{"compound": "amorphous ternary oxide containing indium and gallium in a mole ratio of 1 to 5", "system": "Ga atom (neighbours O at 1.85, 1.87 and 1.89 Å; H at 1.56 Å; nearest metal Ga at 3.05 Å; 1.56 Å from the defect) at an O vacancy holding one H (charge -1; as H on metal; the missing O was bonded to 1 In and 2 Ga; nearest metals Ga at 1.7 Å, In at 1.8 Å, Ga at 2.2 Å, Ga at 3.2 Å and Ga at 3.3 Å)", "method": "LAK ΔSCF on r²SCAN geometries", "remark": "not checked against measurements; a learned potential made the glass; metals trap two of the electrons, and in HSE06 such forms are almost never as stable as charge +1; without the cell's charged background, about 0.2 eV higher per unit of positive charge", "Ga 2p BE shift vs. mean Ga BE of the defect-free film [eV]": -0.02}
{"compound": "SiO₂ on polar GaN surfaces", "system": "Ga atom (bonded to 3 O at 1.76 to 2.05 Å and 1 N at 1.96 Å; 1.8 Å from the defect's centre; 1.4 Å into the amorphous SiO2 from the interface at the N face (000-1) of GaN) at an O vacancy (charge +2; 1.7 Å into the amorphous SiO2 from the interface at the N face (000-1) of GaN) in a stack", "method": "HSE06 ΔSCF", "remark": "atoms' shifts narrowly missed their lab check; one small model of the interface; atoms move off their sites; includes this model's interface dipole", "ΔEB(Ga 2p) with respect to the mean EB inside the GaN without the defect [eV]": 2.51}
{"compound": "amorphous ternary oxide containing indium and gallium in a mole ratio of 1 to 2", "system": "Ga atom (with a share of the trapped electrons; neighbours O at 1.85, 1.88 and 1.88 Å; nearest metal In at 2.54 Å; 2.83 Å from the defect) at an O vacancy holding one H (charge -1; as H on metal; the missing O was bonded to 3 In and 1 Ga; nearest metals Ga at 1.8 Å, In at 2.2 Å, In at 2.4 Å, In at 2.7 Å and Ga at 2.8 Å)", "method": "LAK ΔSCF on r²SCAN geometries", "remark": "not checked against measurements; a learned potential made the glass; metals trap two of the electrons, and in HSE06 such forms are almost never as stable as charge +1; includes a lasting rearrangement of the glass; without the cell's charged background, about 0.2 eV higher per unit of positive charge", "Ga 2p BE shift vs. mean Ga BE of the defect-free film [eV]": -0.77}
{"compound": "wurtzite GaN", "space_group": "P63mc", "system": "B on Ga's site next to interstitial N, charge +3, atom: Ga with 4 N at 1.90 to 2.45 Å, 3.3 Å from the defect", "method": "HSE06 ΔSCF on r²SCAN geometries", "remark": "such values missed their lab check, which had only other elements", "binding-energy shift of the Ga 2p photoemission peak from its position in the defect-free material [eV]": 1.70}
{"compound": "β-Ga₂O₃", "system": "complex formed by a C-on-O substitution and a Ti-on-Ga substitution (C_O–Ti_Ga), charge -1, on the O site with 4 Ga at 1.87 to 2.07 Å and the Ga site with 6 O at 1.94 to 2.07 Å, atom: Ga with 5 O at 1.94 to 2.35 Å and 1 C at 1.95 Å, 2.0 Å from the defect", "method": "r²SCAN ΔSCF", "remark": "such values missed their lab check, which had only other elements", "Ga 2p BE shift referenced to the same crystallographic site in the pristine host [eV]": -0.97, "Ga 2p XPS chemical shift vs. the mean of all gallium sites in the defect-free crystal [eV]": -1.01, "initial-state term of ΔEB(Ga 2p) (defective minus perfect crystal, same site) [eV]": -0.62, "final-state contribution to the Ga 2p core-level shift relative to the same site in the perfect crystal [eV]": -0.35}
{"compound": "amorphous ternary oxide containing gallium and zinc in a mole ratio of 2 to 1", "system": "Ga atom (neighbours O at 1.90, 1.91, 1.98 and 1.98 Å; H at 1.59 Å; nearest metal Ga at 2.89 Å; 1.59 Å from the defect) at interstitial H (charge -1; as H on metal; nearest metals Ga at 1.6 Å, Ga at 2.5 Å, Zn at 2.6 Å, Ga at 2.9 Å and Ga at 3.1 Å)", "method": "LAK ΔSCF on r²SCAN geometries", "remark": "not checked against measurements; a learned potential made the glass; usually not the lowest form at this charge; without the cell's charged background, about 0.2 eV higher per unit of positive charge", "Ga 2p BE shift vs. mean Ga BE of the defect-free film [eV]": -0.76}
{"compound": "rocksalt MgO", "system": "complex formed by an Al-on-Mg substitution and a Ga-on-Mg substitution (Al_Mg–Ga_Mg), charge 0, atom: Ga with 6 O at 2.28 to 2.34 Å and 5 Mg at 2.93 to 2.95 Å, part of the defect", "method": "r²SCAN ΔSCF", "remark": "such values missed their lab check, which had only other elements", "Ga 2p BE shift referenced to the gallium-on-magnesium defect with charge +1 [eV]": -2.35, "initial-state contribution to the Ga 2p core-level shift relative to substitutional Ga on the Mg site in charge state +1 [eV]": -1.85, "final-state relaxation contribution to the Ga 2p BE shift (reference: Ga on the Mg sublattice at charge +1) [eV]": -0.50}
{"compound": "In-Ga-Zn oxide (amorphous, 3:2:1 metal atomic ratio)", "system": "random atom, undefected", "method": "HSE06 ΔSCF on r²SCAN geometries", "remark": "not checked against measurements; a learned potential made the glass", "mean Ga 2p core-level binding-energy shift over 16 sites (relative to the Ga mean in the defect-free film) [eV]": 0.05, "Ga 2p core-level shift (CLS) from the mean Ga 2p BE of the defect-free film, minimum across 16 sites [eV]": -0.22, "Ga 2p BE shift vs. the defect-free film's Ga mean (highest of 16 sites) [eV]": 0.78, "1σ scatter in ΔEB(Ga 2p) over 16 sites [eV]": 0.24, "mean Ga 2p binding energy of the 13 sites bound to 4 O minus that of all Ga atoms in the defect-free film [eV]": 0.07, "mean Ga 2p binding energy of the 3 sites bound to 5 O minus that of all Ga atoms in the defect-free film [eV]": -0.05}
{"compound": "In-Ga-Zn oxide (amorphous, 2:1:3 metal atomic ratio)", "system": "Ga atom (with a share of the trapped electrons; neighbours O at 1.84, 1.92 and 1.95 Å; nearest metal In at 2.67 Å; 3.8 Å from the defect) at interstitial H (charge -1; as a hydroxyl; nearest metals In at 2.5 Å, In at 2.5 Å, Zn at 2.9 Å, In at 2.9 Å and Zn at 3.0 Å)", "method": "r²SCAN ΔSCF", "remark": "not checked against measurements; a learned potential made the glass; metals trap two of the electrons, and in HSE06 such forms are almost never as stable as charge +1; includes a lasting rearrangement of the glass; without the cell's charged background, about 0.2 eV higher per unit of positive charge", "Ga 2p BE shift vs. mean Ga BE of the defect-free film [eV]": -0.39}
{"compound": "In-Ga-Zn oxide (amorphous, 1:3:2 metal atomic ratio)", "system": "Ga atom (neighbours O at 1.90, 1.95, 1.98 and 2.03 Å; H at 1.69 Å; nearest metal Zn at 2.82 Å; 1.69 Å from the defect) at an O vacancy with one H 3.9 Å away (charge -1; as H on metal; the missing O was bonded to 1 Ga and 3 Zn; the metals nearest to the vacant site are Ga at 1.6 Å, Zn at 1.6 Å, Ga at 2.0 Å, Ga at 3.2 Å and Ga at 3.3 Å)", "method": "HSE06 ΔSCF on r²SCAN geometries", "remark": "not checked against measurements; a learned potential made the glass; it may ionize in a larger cell; metals trap two of the electrons, and in HSE06 such forms are almost never as stable as charge +1; without the cell's charged background, about 0.2 eV higher per unit of positive charge", "Ga 2p BE shift vs. mean Ga BE of the defect-free film [eV]": 0.00}
{"compound": "amorphous InGaZnO4", "system": "Ga atom (neighbours O at 1.91, 1.93, 2.05, 2.07 and 2.13 Å; H at 1.62 Å; nearest metal In at 2.97 Å; 1.62 Å from the defect) at an O vacancy with one H 3.5 Å away (charge -1; as H on metal; the missing O was bonded to 3 In and 1 Ga; the metals nearest to the vacant site are In at 1.6 Å, In at 1.8 Å, In at 2.2 Å, Zn at 3.5 Å and Ga at 3.6 Å)", "method": "HSE06 ΔSCF on r²SCAN geometries", "remark": "not checked against measurements; a learned potential made the glass; metals trap two of the electrons, and in HSE06 such forms are almost never as stable as charge +1; without the cell's charged background, about 0.2 eV higher per unit of positive charge", "Ga 2p BE shift vs. mean Ga BE of the defect-free film [eV]": -0.43}
{"compound": "In-Ga-Zn oxide (amorphous, 3:1:1 metal atomic ratio)", "system": "Ga atom (neighbours O at 1.81, 1.83, 1.86 and 1.88 Å; nearest metal Zn at 3.01 Å), quenched structure 8, no defects", "method": "HSE06 ΔSCF on r²SCAN geometries", "remark": "not checked against measurements; a learned potential made the glass", "Ga 2p BE shift vs. mean Ga BE of the defect-free film [eV]": -0.36}
{"compound": "amorphous Ga-Zn oxide (Ga:Zn = 5:1)", "system": "Ga atom (neighbours O at 1.82, 1.84 and 1.95 Å; H at 1.55 Å; nearest metal Ga at 3.12 Å; 1.55 Å from the defect) at an O vacancy holding one H (charge +1; as H on metal; the missing O was bonded to 3 Ga; nearest metals Ga at 1.8 Å, Ga at 2.1 Å, Ga at 2.9 Å, Ga at 3.1 Å and Ga at 3.7 Å)", "method": "HSE06 ΔSCF on r²SCAN geometries", "remark": "not checked against measurements; a learned potential made the glass; includes a lasting rearrangement of the glass; without the cell's charged background, about 0.2 eV higher per unit of positive charge", "Ga 2p BE shift vs. mean Ga BE of the defect-free film [eV]": -0.22}
{"compound": "amorphous ternary oxide containing gallium and zinc in a mole ratio of 1 to 1", "system": "Ga atom (with a share of the trapped electrons; neighbours O at 1.90, 1.91 and 1.91 Å; nearest metal Ga at 2.54 Å; 1.88 Å from the defect) at an O vacancy (charge 0; the missing O was bonded to 3 Ga; nearest metals Ga at 1.5 Å, Ga at 1.9 Å, Ga at 2.1 Å, Zn at 3.2 Å and Zn at 3.6 Å)", "method": "LAK ΔSCF on r²SCAN geometries", "remark": "not checked against measurements; a learned potential made the glass; includes a lasting rearrangement of the glass", "Ga 2p BE shift vs. mean Ga BE of the defect-free film [eV]": -0.47}
{"compound": "a-Al₂O₃/a-InGaZnO₄ stack", "system": "Ga atom (bonded to 4 O at 1.80 to 1.94 Å; bonded to the added O; 5.4 Å into the amorphous InGaZnO4 from the interface) at interstitial O (charge 0; 5.3 Å into the amorphous InGaZnO4 from the interface) in a stack", "method": "r²SCAN ΔSCF on HSE06 geometries", "remark": "atoms' shifts narrowly missed their lab check; one small model of the interface; includes a wider rearrangement of the stack", "Ga 2p core-level shift with respect to the mean binding energy in the interior of a-InGaZnO₄ without the defect [eV]": 0.04}
{"compound": "zinc-blende GaSb", "space_group": "F-43m", "system": "Ga on Sb's site, charge -2, atom: Ga with 4 Ga at 2.42 to 2.43 Å, part of the defect", "method": "HSE06 ΔSCF on r²SCAN geometries", "remark": "such values missed their lab check, which had only other elements; one k-point can split like atoms by about 0.3 eV", "binding-energy shift of the Ga 2p photoemission peak from its position in the defect-free material [eV]": -1.74}